Computed values

| Compound | Theory | Ec(second layer) - Ec(first layer) [eV] | Ev(first layer) - Ev(second layer) [eV] | Theoretical bandgap of the first layer [eV] | Theoretical bandgap of the second layer [eV] |
|---|---|---|---|---|---|
| junction between In0.5Al0.125Ga0.375Sb and In0.625Ga0.375Sb on In0.4375Ga0.5625Sb(001) | HSE06+SOC | -0.155 | -0.092 | 0.409 | 0.161 |